Calculations on Ca on Al's site next to interstitial H in wurtzite AlN [P63mc] (charge -1, spin 1/2, about Cs symmetry, nucleus: Al with 4 N at 1.88 to 1.90 Å, 4.02 Å from the atom with the most spin) with PBEsol on HSE06 geometries (remark: this charge is never the stable one) yield a quadrupole coupling constant CQ(²⁷Al) of 1.95 MHz and a spin-up minus spin-down electron count in the atom's Voronoi cell of 0.010 electrons.
Calculations on interstitial W in alpha-Al2O3 [R-3c] (charge +2, spin 1, about S6 symmetry, nucleus: Al with 6 O at 1.82 to 2.00 Å, 3.71 Å from the atom with the most spin, mean of 6 alike) with r²SCAN on HSE06 geometries yield a quadrupole coupling constant CQ(²⁷Al) of -3.00 MHz and a spin-up minus spin-down electron count in the atom's Voronoi cell of 0.003 electrons.